Computed values

With r2SCAN+rVV10, we obtain for SrPd3Bi3 [P63/m] a Re(ε) at 633 nm of -2.7 and an Im(ε) at 633 nm of 17.
Calculations on monoclinic Zr5S2 [C2/c, No. 15] with DFT-r2SCAN yield a Re(ε) at 633 nm of 0.16 and an Im(ε) at 633 nm of 25.
With DFT-r2SCAN, we obtain for Zr2Cu4GaAl [P-3m1] a Re(ε) at 633 nm of 12 and an Im(ε) at 633 nm of 24.
With DFT-r2SCAN, we obtain for hexagonal Au2Ca [P6_3/mmc, No. 194] a Re(ε) at 633 nm of -4.2 and an Im(ε) at 633 nm of 15.